Computed values

With DFT (r2SCAN), we obtain for (100) cleavage with Ge replacing Mo atoms at the fracture plane in Mo (space group Im-3m) (Ge areal density 2.52 nm⁻², i.e. 1 per 4 in-plane primitive cells, uncharged cell, interlayer spacing 1.58 Å at the cut) (remark: r2SCAN probably overstates the clean faces' magnetism) an unrelaxed E_sep (opening δ = 2.2 Å) of 5.695 J/m² and an energy per unit area to pull the two halves far apart without relaxation of 6.673 J/m².